Computed values

When monoclinic TeSe2 [C2] is calculated with PBEsol+D3(BJ) (remark: doubtful: it relaxed to a cell whose proportions differ from the given one's by over 8%), the enthalpy of mixing ΔH_mix with respect to pure P3121 selenium and P3121 tellurium is -30.07 meV/atom.
We ran r2SCAN+rVV10 on monoclinic Te5Se [C2] (remark: doubtful: it includes the strain energy of another functional's geometry) and found that its enthalpy of mixing ΔH_mix with respect to pure P3121 selenium and P3121 tellurium is -2.279 meV/atom.